At the WC level, Ba<sub>2</sub>SeH<sub>2</sub> [I4/mmm] shows an average volume per atom of 23.4 Å³/atom.